Simulation summary

When the (101) surface of TiTa2Ru5Al2 (space group P4/mmm) (12.1 Å film) is calculated with HISS, the electron work function is 3.93 eV.

We ran PBEsol on the (100) Pd₂Pt₅Fe₅ surface (space group C2/m) (d_slab = 12.1 Å) and found that its electron work function is 4.87 eV.

When the (110) surface of ScCu2Al (space group Fm-3m) (6.5 Å film) is calculated with AM05, the electron work function is 3.51 eV.

When the (10-10) SnY₂C surface (space group P6₃/mmc) (d_slab = 12.4 Å) is calculated with r²SCAN, the electron work function is 3.35 eV.